Simulation summary

| Formula | System | Method | Remark | ΔE_stack w.r.t. AbbA BccB [meV per unit cell] | Interlayer distance between facing atomic planes [Å] |
|---|---|---|---|---|---|
| parallel bilayer InSe at the midpoint of the sliding path from AbbA BccB to AbbA CaaC | under +1% biaxial strain, stacking listed bottom to top, anions in uppercase | rev-vdW-DF2 | not checked against measurements; sensitive to the choice of valence shells | 21.18 | 3.135 |
| a parallel bilayer of GaS in AbbA AbbA stacking | sites lettered from the bottom, anions in capitals | r2SCAN+rVV10 | not checked against measurements | 63.04 | 3.817 |